Relaxed structures from a DFT study of In at the coincidence interface of Ru(0001) with Ti-terminated TiN(111)

They can include metastable forms and reference structures, such as a clean host or a free molecule. Learned potentials proposed many of the starting structures, and made any amorphous part.

A slab (InN39Ru96Ti52, net moment 7.2 μB), relaxed in r2SCAN with the first 42 atoms held:
188
Lattice="10.8172 0 0 -5.4086 9.368 0 0 0 33.02" pbc="T T F"
N 9.146 0.509 12.517
N 1.241 1.209 12.483
N 4.123 1.935 12.506
N 7.038 2.648 12.53
N -0.829 3.342 12.506
N 2.091 4.081 12.517
N 4.997 4.837 12.53
N -2.904 5.509 12.53
N 5.836 7.718 12.506
N -2.106 8.404 12.517
N 0.021 6.216 12.559
N 2.923 7.017 12.559
N 0.777 9.129 12.559
Ti 0.005 0.037 13.664
Ti 2.873 0.724 13.664
Ti 5.772 1.468 13.702
Ti 8.705 2.208 13.712
Ti 0.844 2.865 13.664
Ti 3.782 3.613 13.712
Ti 6.649 4.331 13.696
Ti -1.25 5.003 13.702
Ti 1.758 5.74 13.688
Ti 4.608 6.523 13.702
Ti -3.357 7.173 13.712
Ti -0.503 7.863 13.688
Ti 2.466 8.76 13.688
Ru 1.241 1.209 15.93
Ru 3.972 1.2 15.915
Ru 6.758 1.179 15.923
Ru 9.415 1.167 15.922
Ru 2.525 3.518 15.922
Ru 5.323 3.512 15.897
Ru -0.117 3.578 15.915
Ru 8.022 3.593 15.897
Ru 3.865 5.813 15.923
Ru 6.602 5.89 15.897
Ru -1.492 6.002 15.923
Ru 5.276 8.216 15.915
Ru -2.811 8.309 15.922
Ru 1.175 5.907 16.024
Ru 2.613 8.171 16.024
Ru -0.067 8.285 16.024
In 5.811 7.702 4.228
Ti 10.809 0.003 6.52
Ti 2.889 0.713 6.492
Ti 5.819 1.447 6.49
Ti 8.728 2.167 6.496
Ti 0.82 2.888 6.499
Ti 3.74 3.615 6.495
Ti 6.643 4.356 6.49
Ti -1.259 5.059 6.498
Ti 1.661 5.775 6.503
Ti 4.571 6.493 6.519
Ti -3.336 7.215 6.517
Ti -0.422 7.936 6.5
Ti 2.511 8.648 6.496
N 4.567 0.25 7.611
N 7.477 0.965 7.612
N -0.429 1.696 7.619
N 2.493 2.409 7.608
N 5.404 3.132 7.607
N 8.309 3.848 7.609
N 0.41 4.572 7.616
N 3.318 5.29 7.624
N 6.236 6.013 7.635
N -1.661 6.731 7.624
N 1.243 7.458 7.616
N 4.151 8.175 7.638
N -3.749 8.895 7.633
Ti 9.139 0.497 8.831
Ti 1.239 1.214 8.825
Ti 4.154 1.926 8.822
Ti 7.06 2.651 8.82
Ti -0.839 3.371 8.827
Ti 2.08 4.093 8.825
Ti 4.983 4.811 8.831
Ti -2.912 5.529 8.832
Ti -0.004 6.254 8.833
Ti 2.901 6.974 8.841
Ti 5.816 7.695 8.843
Ti -2.082 8.409 8.831
Ti 0.824 9.134 8.829
N 10.808 0.01 10.073
N 2.907 0.728 10.066
N 5.812 1.45 10.075
N 8.72 2.168 10.073
N 0.823 2.893 10.068
N 3.737 3.616 10.073
N 6.649 4.331 10.075
N -1.252 5.047 10.08
N 1.659 5.775 10.089
N 4.571 6.495 10.085
N -3.325 7.208 10.078
N -0.419 7.931 10.088
N 2.484 8.656 10.086
Ti 4.564 0.243 11.333
Ti 7.466 0.97 11.331
Ti -0.429 1.68 11.323
Ti 2.485 2.418 11.321
Ti 5.387 3.137 11.323
Ti 8.313 3.834 11.323
Ti 0.417 4.57 11.332
Ti 3.33 5.304 11.333
Ti 6.246 6.02 11.325
Ti -1.666 6.72 11.333
Ti 4.15 8.184 11.335
Ti -3.741 8.895 11.323
Ti 1.24 7.455 11.359
Ru -0.113 2.003 18.044
Ru 2.601 1.983 18.045
Ru 6.647 4.332 18.031
Ru -4.181 9.011 18.045
Ru 5.324 1.983 18.056
Ru 8.02 2.008 18.055
Ru 1.228 4.332 18.074
Ru 3.948 4.305 18.056
Ru -1.475 4.361 18.056
Ru 2.587 6.647 18.111
Ru -2.844 6.682 18.056
Ru -0.136 6.691 18.111
Ru 5.274 6.652 18.056
Ru -1.461 9.025 18.073
Ru 1.264 9.026 18.11
Ru 3.949 9.007 18.073
Ru 1.238 1.209 20.157
Ru 3.947 1.216 20.169
Ru 6.659 1.222 20.175
Ru 9.357 1.214 20.168
Ru 2.592 3.543 20.168
Ru 5.301 3.547 20.166
Ru -0.122 3.551 20.169
Ru 7.999 3.557 20.166
Ru -1.484 5.896 20.176
Ru 1.23 5.887 20.196
Ru 3.949 5.875 20.176
Ru 6.641 5.889 20.166
Ru -2.824 8.238 20.168
Ru -0.115 8.245 20.196
Ru 2.6 8.231 20.196
Ru 5.299 8.228 20.169
Ru -0.113 1.991 22.329
Ru 2.588 1.988 22.329
Ru 5.294 1.99 22.333
Ru 8.002 1.992 22.333
Ru -1.468 4.334 22.333
Ru 1.236 4.329 22.33
Ru 3.94 4.328 22.333
Ru 6.645 4.333 22.321
Ru -2.824 6.678 22.333
Ru -0.118 6.674 22.333
Ru 2.59 6.672 22.333
Ru 5.292 6.674 22.333
Ru -4.174 9.019 22.329
Ru -1.471 9.019 22.33
Ru 1.238 9.019 22.333
Ru 3.945 9.018 22.33
Ru 1.236 1.21 24.47
Ru 3.94 1.21 24.47
Ru 6.645 1.211 24.467
Ru 9.35 1.209 24.469
Ru -0.116 3.55 24.47
Ru 2.588 3.551 24.469
Ru 5.294 3.552 24.468
Ru 7.996 3.552 24.468
Ru -1.47 5.893 24.467
Ru 1.236 5.892 24.472
Ru 3.942 5.893 24.467
Ru 6.645 5.892 24.468
Ru -2.82 8.237 24.469
Ru -0.117 8.236 24.472
Ru 2.589 8.236 24.472
Ru 5.294 8.236 24.47
Ru -0.117 1.99 26.514
Ru 2.59 1.992 26.514
Ru 5.294 1.994 26.515
Ru 7.998 1.992 26.515
Ru -1.47 4.332 26.515
Ru 1.236 4.333 26.513
Ru 3.942 4.332 26.515
Ru 6.646 4.333 26.514
Ru -2.82 6.674 26.515
Ru -0.116 6.676 26.513
Ru 2.588 6.673 26.513
Ru 5.296 6.673 26.515
Ru -4.17 9.015 26.514
Ru -1.467 9.018 26.513
Ru 1.24 9.016 26.513
Ru 3.942 9.016 26.513

A slab (InN39Ru96Ti52, net moment 7.2 μB), relaxed in r2SCAN with the first 42 atoms held:
188
Lattice="10.8172 0 0 -5.4086 9.368 0 0 0 33.02" pbc="T T F"
N 9.146 0.509 12.517
N 1.241 1.209 12.483
N 4.123 1.935 12.506
N 7.038 2.648 12.53
N -0.829 3.342 12.506
N 2.091 4.081 12.517
N 4.997 4.837 12.53
N -2.904 5.509 12.53
N 5.836 7.718 12.506
N -2.106 8.404 12.517
N 0.021 6.216 12.559
N 2.923 7.017 12.559
N 0.777 9.129 12.559
Ti 0.005 0.037 13.664
Ti 2.873 0.724 13.664
Ti 5.772 1.468 13.702
Ti 8.705 2.208 13.712
Ti 0.844 2.865 13.664
Ti 3.782 3.613 13.712
Ti 6.649 4.331 13.696
Ti -1.25 5.003 13.702
Ti 1.758 5.74 13.688
Ti 4.608 6.523 13.702
Ti -3.357 7.173 13.712
Ti -0.503 7.863 13.688
Ti 2.466 8.76 13.688
Ru 1.241 1.209 15.93
Ru 3.972 1.2 15.915
Ru 6.758 1.179 15.923
Ru 9.415 1.167 15.922
Ru 2.525 3.518 15.922
Ru 5.323 3.512 15.897
Ru -0.117 3.578 15.915
Ru 8.022 3.593 15.897
Ru 3.865 5.813 15.923
Ru 6.602 5.89 15.897
Ru -1.492 6.002 15.923
Ru 5.276 8.216 15.915
Ru -2.811 8.309 15.922
Ru 1.175 5.907 16.024
Ru 2.613 8.171 16.024
Ru -0.067 8.285 16.024
In 7.489 0.956 4.215
Ti 10.793 0.009 6.493
Ti 2.913 0.735 6.494
Ti 5.832 1.443 6.529
Ti 8.717 2.162 6.529
Ti 0.815 2.897 6.496
Ti 3.736 3.603 6.495
Ti 6.654 4.316 6.49
Ti -1.254 5.047 6.495
Ti 1.664 5.778 6.5
Ti 4.561 6.494 6.494
Ti -3.334 7.213 6.492
Ti -0.41 7.947 6.497
Ti 2.486 8.666 6.535
N 4.565 0.244 7.622
N -0.42 1.689 7.616
N 2.485 2.412 7.611
N 5.397 3.137 7.617
N 8.313 3.855 7.619
N 0.413 4.576 7.616
N 3.324 5.291 7.616
N 6.235 6.01 7.605
N -1.665 6.731 7.609
N 1.238 7.449 7.625
N 4.158 8.172 7.623
N -3.752 8.896 7.604
N 7.478 0.968 7.669
Ti 9.146 0.492 8.84
Ti 1.242 1.206 8.815
Ti 4.15 1.929 8.83
Ti 7.06 2.653 8.84
Ti -0.835 3.375 8.83
Ti 2.078 4.093 8.823
Ti 4.989 4.818 8.823
Ti -2.918 5.53 8.822
Ti -0.006 6.253 8.831
Ti 2.906 6.974 8.837
Ti 5.817 7.696 8.823
Ti -2.088 8.409 8.821
Ti 0.821 9.13 8.848
N -0.004 0.005 10.069
N 2.905 0.727 10.066
N 5.81 1.45 10.086
N 8.723 2.168 10.08
N 0.826 2.891 10.066
N 3.738 3.621 10.072
N 6.648 4.336 10.078
N -1.254 5.049 10.079
N 1.658 5.775 10.087
N 4.575 6.497 10.079
N -3.329 7.209 10.072
N -0.425 7.927 10.089
N 2.484 8.654 10.094
Ti 4.562 0.243 11.333
Ti 7.467 0.97 11.337
Ti -0.427 1.681 11.323
Ti 2.483 2.418 11.321
Ti 5.386 3.138 11.325
Ti 8.316 3.836 11.324
Ti 0.417 4.57 11.333
Ti 3.33 5.303 11.33
Ti 6.247 6.022 11.322
Ti -1.667 6.72 11.33
Ti 4.151 8.181 11.334
Ti -3.742 8.895 11.32
Ti 1.241 7.453 11.361
Ru -0.113 2.002 18.044
Ru 2.601 1.983 18.045
Ru 6.647 4.332 18.031
Ru -4.181 9.01 18.045
Ru 5.324 1.984 18.056
Ru 8.02 2.008 18.055
Ru 1.228 4.332 18.074
Ru 3.948 4.305 18.056
Ru -1.475 4.36 18.056
Ru 2.587 6.647 18.111
Ru -2.844 6.682 18.056
Ru -0.136 6.691 18.111
Ru 5.275 6.652 18.056
Ru -1.461 9.025 18.073
Ru 1.264 9.026 18.11
Ru 3.949 9.007 18.073
Ru 1.239 1.209 20.157
Ru 3.947 1.216 20.169
Ru 6.659 1.222 20.175
Ru 9.357 1.213 20.168
Ru 2.592 3.543 20.168
Ru 5.301 3.547 20.166
Ru -0.122 3.551 20.169
Ru 7.999 3.557 20.166
Ru -1.484 5.896 20.176
Ru 1.231 5.887 20.196
Ru 3.949 5.875 20.175
Ru 6.641 5.889 20.166
Ru -2.824 8.238 20.168
Ru -0.115 8.245 20.196
Ru 2.6 8.231 20.196
Ru 5.299 8.227 20.169
Ru -0.113 1.991 22.329
Ru 2.588 1.988 22.329
Ru 5.294 1.99 22.333
Ru 8.002 1.992 22.333
Ru -1.468 4.334 22.333
Ru 1.236 4.328 22.33
Ru 3.94 4.328 22.333
Ru 6.645 4.332 22.321
Ru -2.824 6.677 22.333
Ru -0.118 6.674 22.333
Ru 2.59 6.672 22.333
Ru 5.292 6.674 22.333
Ru -4.174 9.019 22.329
Ru -1.471 9.019 22.33
Ru 1.238 9.019 22.333
Ru 3.945 9.018 22.33
Ru 1.236 1.209 24.47
Ru 3.94 1.21 24.47
Ru 6.645 1.211 24.467
Ru 9.35 1.209 24.469
Ru -0.116 3.55 24.47
Ru 2.588 3.551 24.469
Ru 5.294 3.552 24.468
Ru 7.996 3.552 24.468
Ru -1.47 5.893 24.467
Ru 1.236 5.892 24.472
Ru 3.942 5.892 24.467
Ru 6.645 5.892 24.467
Ru -2.82 8.237 24.469
Ru -0.117 8.236 24.472
Ru 2.59 8.235 24.472
Ru 5.294 8.236 24.47
Ru -0.117 1.99 26.514
Ru 2.59 1.992 26.514
Ru 5.295 1.993 26.515
Ru 7.998 1.991 26.515
Ru -1.47 4.331 26.515
Ru 1.236 4.333 26.513
Ru 3.943 4.332 26.515
Ru 6.646 4.333 26.514
Ru -2.82 6.673 26.515
Ru -0.116 6.676 26.513
Ru 2.588 6.672 26.513
Ru 5.296 6.673 26.515
Ru -4.17 9.015 26.514
Ru -1.466 9.017 26.513
Ru 1.24 9.016 26.513
Ru 3.942 9.016 26.513

A slab (InN39Ru96Ti52, net moment 7.1 μB), relaxed in r2SCAN with the first 42 atoms held:
188
Lattice="10.8172 0 0 -5.4086 9.368 0 0 0 33.02" pbc="T T F"
N 9.146 0.509 12.517
N 1.241 1.209 12.483
N 4.123 1.935 12.506
N 7.038 2.648 12.53
N -0.829 3.342 12.506
N 2.091 4.081 12.517
N 4.997 4.837 12.53
N -2.904 5.509 12.53
N 5.836 7.718 12.506
N -2.106 8.404 12.517
N 0.021 6.216 12.559
N 2.923 7.017 12.559
N 0.777 9.129 12.559
Ti 0.005 0.037 13.664
Ti 2.873 0.724 13.664
Ti 5.772 1.468 13.702
Ti 8.705 2.208 13.712
Ti 0.844 2.865 13.664
Ti 3.782 3.613 13.712
Ti 6.649 4.331 13.696
Ti -1.25 5.003 13.702
Ti 1.758 5.74 13.688
Ti 4.608 6.523 13.702
Ti -3.357 7.173 13.712
Ti -0.503 7.863 13.688
Ti 2.466 8.76 13.688
Ru 1.241 1.209 15.93
Ru 3.972 1.2 15.915
Ru 6.758 1.179 15.923
Ru 9.415 1.167 15.922
Ru 2.525 3.518 15.922
Ru 5.323 3.512 15.897
Ru -0.117 3.578 15.915
Ru 8.022 3.593 15.897
Ru 3.865 5.813 15.923
Ru 6.602 5.89 15.897
Ru -1.492 6.002 15.923
Ru 5.276 8.216 15.915
Ru -2.811 8.309 15.922
Ru 1.175 5.907 16.024
Ru 2.613 8.171 16.024
Ru -0.067 8.285 16.024
In 5.403 3.123 4.213
Ti 10.81 0.004 6.493
Ti 2.92 0.741 6.493
Ti 5.817 1.461 6.53
Ti 8.712 2.173 6.492
Ti 0.827 2.897 6.494
Ti 3.75 3.607 6.528
Ti 6.638 4.323 6.527
Ti -1.264 5.059 6.495
Ti 1.655 5.765 6.5
Ti 4.573 6.476 6.493
Ti -3.333 7.206 6.494
Ti -0.413 7.938 6.5
Ti 2.481 8.655 6.499
N 4.567 0.242 7.622
N 7.484 0.965 7.623
N -0.427 1.691 7.604
N 2.485 2.408 7.617
N 8.318 3.849 7.617
N 0.405 4.572 7.616
N 3.319 5.3 7.621
N 6.236 6.019 7.619
N -1.666 6.735 7.616
N 1.243 7.449 7.62
N 4.151 8.172 7.608
N -3.746 8.894 7.604
N 5.4 3.132 7.665
Ti 9.143 0.492 8.822
Ti 1.241 1.207 8.814
Ti 4.152 1.925 8.841
Ti 7.066 2.649 8.84
Ti -0.837 3.369 8.823
Ti 2.074 4.094 8.828
Ti 4.985 4.819 8.84
Ti -2.914 5.533 8.829
Ti -0.003 6.252 8.831
Ti 2.906 6.979 8.831
Ti 5.815 7.695 8.823
Ti -2.09 8.41 8.822
Ti 0.824 9.129 8.837
N 10.809 0.006 10.066
N 2.903 0.725 10.069
N 5.812 1.448 10.086
N 8.726 2.165 10.075
N 0.823 2.89 10.066
N 3.737 3.619 10.079
N 6.651 4.333 10.083
N -1.251 5.046 10.078
N 1.66 5.778 10.087
N 4.572 6.502 10.081
N -3.33 7.211 10.072
N -0.423 7.928 10.087
N 2.486 8.655 10.087
Ti 4.563 0.241 11.335
Ti 7.467 0.969 11.332
Ti -0.428 1.68 11.32
Ti 2.483 2.419 11.322
Ti 5.387 3.137 11.329
Ti 8.315 3.835 11.324
Ti 0.416 4.569 11.332
Ti 3.328 5.304 11.333
Ti 6.248 6.022 11.324
Ti -1.665 6.721 11.33
Ti 4.151 8.183 11.332
Ti -3.743 8.895 11.32
Ti 1.241 7.453 11.359
Ru -0.113 2.002 18.044
Ru 2.601 1.983 18.045
Ru 6.647 4.332 18.031
Ru -4.181 9.01 18.045
Ru 5.324 1.983 18.055
Ru 8.02 2.008 18.055
Ru 1.228 4.332 18.074
Ru 3.948 4.305 18.056
Ru -1.475 4.36 18.056
Ru 2.587 6.647 18.111
Ru -2.844 6.682 18.056
Ru -0.136 6.691 18.111
Ru 5.274 6.652 18.056
Ru -1.461 9.025 18.073
Ru 1.264 9.026 18.11
Ru 3.949 9.007 18.073
Ru 1.239 1.209 20.157
Ru 3.947 1.216 20.169
Ru 6.659 1.222 20.175
Ru 9.357 1.214 20.168
Ru 2.592 3.543 20.168
Ru 5.301 3.547 20.166
Ru -0.122 3.551 20.169
Ru 7.999 3.558 20.166
Ru -1.484 5.896 20.176
Ru 1.231 5.887 20.196
Ru 3.949 5.875 20.175
Ru 6.641 5.889 20.166
Ru -2.825 8.238 20.168
Ru -0.115 8.245 20.196
Ru 2.6 8.231 20.196
Ru 5.299 8.228 20.169
Ru -0.113 1.991 22.329
Ru 2.588 1.988 22.329
Ru 5.294 1.99 22.332
Ru 8.002 1.992 22.333
Ru -1.468 4.334 22.332
Ru 1.236 4.329 22.33
Ru 3.94 4.328 22.333
Ru 6.645 4.333 22.321
Ru -2.824 6.678 22.332
Ru -0.118 6.674 22.333
Ru 2.59 6.673 22.333
Ru 5.292 6.674 22.333
Ru -4.174 9.019 22.328
Ru -1.471 9.019 22.33
Ru 1.238 9.019 22.333
Ru 3.945 9.018 22.33
Ru 1.236 1.21 24.47
Ru 3.94 1.211 24.47
Ru 6.645 1.211 24.467
Ru 9.35 1.209 24.469
Ru -0.117 3.55 24.469
Ru 2.588 3.551 24.469
Ru 5.294 3.553 24.467
Ru 7.996 3.552 24.467
Ru -1.47 5.893 24.467
Ru 1.236 5.892 24.472
Ru 3.942 5.893 24.467
Ru 6.645 5.892 24.467
Ru -2.82 8.237 24.469
Ru -0.117 8.236 24.472
Ru 2.589 8.236 24.472
Ru 5.294 8.236 24.47
Ru -0.117 1.99 26.514
Ru 2.59 1.992 26.514
Ru 5.294 1.994 26.515
Ru 7.998 1.992 26.515
Ru -1.47 4.332 26.515
Ru 1.236 4.333 26.513
Ru 3.942 4.333 26.515
Ru 6.646 4.333 26.514
Ru -2.82 6.674 26.515
Ru -0.116 6.676 26.512
Ru 2.588 6.673 26.512
Ru 5.296 6.673 26.515
Ru -4.17 9.015 26.514
Ru -1.467 9.018 26.513
Ru 1.24 9.017 26.512
Ru 3.942 9.016 26.513
